Benchmark for TaI5 (Pnma)

Density. Calculations give 5.89 g/cm³ with rev-vdW-DF2. In the lab it is 5.8 g/cm³ (orthorhombic).